With RPBE on r2SCAN geometries, we obtain for Na at an Hf site in a-Hf41Si11N48 (mean value over the sites sampled) (remark: not checked against measurements; a learned potential made the glass; sites were chosen for an easy hop of the host's atom) a binding energy of the solute–V_Hf pair at neighbouring sites (positive = bound) of -0.21 eV.